Computed values

[r²SCAN+rVV10] Na₃As (space group No. 176): net spin moment = 0.00 Bohr magnetons per atom
[DFT-r2SCAN] Ba₄Sr₄Zn₄TaW₃O₂₄ (space group No. 215): net spin moment = 0.00 Bohr magnetons per atom
[DFT-r2SCAN] Ni₂RuAl₂Te (space group No. 129): net spin moment = 0.00 Bohr magnetons per atom
[HSEsol] Zn₂AuInTe₄ (space group No. 121): net spin moment = 0.00 Bohr magnetons per atom